Calculated properties

DFT-HSE06 predicts that interstitial Pd in alpha-Al2O3 (space group R-3c) (remark: a lower state may be missing; this method missed its lab check on levels) has a zero-phonon transition energy for hole capture by the q = 0 defect of 4.18 eV, a relaxation energy E_rel (hole capture, initial charge 0) of 1.82 eV, a ⟨ħω⟩ (h⁺ capture, initial q = 0) of 64 meV, a S (Huang–Rhys, lower bound) for h⁺ capture at q = 0 of 28.3, a classical barrier ΔEb for non-radiative hole capture in the 0 charge state of 0.77 eV and a free-to-bound emission peak (radiative hole capture, initial q = 0) of 2.36 eV. DFT-r2SCAN predicts that an In atom (bonded to 6 O; 3.96 Å from the defect) at an O vacancy holding one H (charge -1; as H on metal; the missing O was bonded to 3 In and 1 Zn; nearest metals In at 1.9 Å, In at 2.2 Å, In at 2.2 Å, In at 2.4 Å and Zn at 2.9 Å) in amorphous In-Ga-Zn oxide (In:Ga:Zn = 4:2:3) (remark: such values missed their lab check, which had only other elements; a learned potential made the glass; it may ionize in a larger cell; metals trap two of the electrons, and in HSE06 such forms are almost never as stable as charge +1) has a ¹¹⁵In C_Q of 222 MHz and a quadrupole asymmetry parameter η of 0.76.